Formula & Symmetry & Functional & Remark & Result \\
\hline
alpha-Mg$_{2}$C$_{3}$ & - & DFT-r2SCAN & no self-trapped carrier was found & E$_{ST}$(h⁺) 0.00 eV \\
hexagonal LiSr$_{2}$SiB$_{3}$O$_{9}$ & P6$_{3}$/m, No. 176 & DFT-r2SCAN & - & E$_{ST}$(h⁺) 0.68 eV; energy of the self-trapped hole level above the valence band maximum 2.10 eV \\
chalcopyrite CuAlS$_{2}$ & - & DFT-r2SCAN & no self-trapped carrier was found & E$_{ST}$(h⁺) 0.00 eV \\
trigonal NaAg$_{2}$Y$_{3}$F$_{12}$ & P3, No. 143 & DFT-r2SCAN & - & E$_{ST}$(h⁺) 1.45 eV; energy of the self-trapped hole level above the valence band maximum 3.27 eV \\
tetragonal Zr$_{2}$SnO$_{6}$ & P4$_{2}$/mnm, No. 136 & DFT-r2SCAN & - & E$_{ST}$(h⁺) 0.32 eV; energy of the self-trapped hole level above the valence band maximum 1.47 eV \\
CdZn(NH2)F3 & Pmn21 & DFT-r2SCAN & - & E$_{ST}$(h⁺) 1.22 eV; energy of the self-trapped hole level above the valence band maximum 2.68 eV \\
BaTa2O6 & Pbam & DFT-r2SCAN & - & E$_{ST}$(h⁺) 0.47 eV; energy of the self-trapped hole level above the valence band maximum 1.67 eV \\
triclinic Ca$_{15}$GeSi$_{16}$N$_{32}$ & P1, No. 1 & r2SCAN+rVV10 & - & E$_{ST}$(h⁺) 0.65 eV; energy of the self-trapped hole level above the valence band maximum 1.49 eV \\